optB88-vdW//rev-vdW-DF2 gives the reaction MoHCp(CO)3(g) + 3/4 chd(g) → Mo(s) + 3/4 C6H6(g) + CpH(g) + 3/8 CH2CHCCH(g) + 3/2 CO2(g) (chd: 1,3-cyclohexadiene) (remark: this method missed its lab check, putting depositions too far uphill) a ΔE_elec of reaction of 0.11 eV, a thermodynamic driving force as ΔG of reaction at 200 °C, each gas at 1 bar of -1.03 eV, a thermodynamic driving force as ΔG of reaction at 300 °C, each gas at 1 bar of -1.27 eV and a thermodynamic driving force as ΔG of reaction at 400 °C, each gas at 1 bar of -1.51 eV.
r2SCAN+rVV10//rev-vdW-DF2 gives the reaction RuCl2(CO)3(g) + 3/2 O2(g) → Ru(s) + 3 CO2(g) + Cl2(g) (remark: this method missed its lab check, putting depositions too far uphill) a ΔE_elec of reaction of -5.34 eV, a thermodynamic driving force as ΔG of reaction at 200 °C, each gas at 1 bar of -5.91 eV, a thermodynamic driving force as ΔG of reaction at 300 °C, each gas at 1 bar of -6.03 eV and a thermodynamic driving force as ΔG of reaction at 400 °C, each gas at 1 bar of -6.15 eV.